DFT results

At the PBEsol level, As substituting for Si at the Σ3 (111)[1-10] symmetric tilt grain boundary in diamond-cubic Si (charge +1, one solute atom per 1.16 nm²) (remark: not checked against measurements; no finite-size charge correction) shows a solute binding energy at the most stable site relative to a substitutional site in bulk Si, negative if bound of -0.02 eV.